Computed values

| Formula | Symmetry | Method | Remark | Mixing energy relative to YInO3 and YAlO3 in the P63cm structure [meV/atom] |
|---|---|---|---|---|
| Y3AlIn2O9 | No. 9 | HSE06 | doubtful: it includes the strain energy of another functional's geometry | -6.854 |